compound; symmetry; system; theory; average DOS within approximately ±0.4 eV of the Fermi level [states/eV per atom]
HfTa2Nb4N7; C2/m; Pb substituting for Ta, 1 in 6; PBE; 0.331
S4TaW; P-6m2, no. 187; Sb atom occupying a S lattice site (next to 3 W), dopant: Sb, 6.25%; LDA; 0.511
TiAl2; Cmmm; -; PBE; 0.484
ordered TaW0.5Mo0.5P2; Cm, no. 8; neutral vacancy on the P sublattice (next to 1 Mo, 2 Ta and 3 W), 24-atom host supercell; LAK; 0.460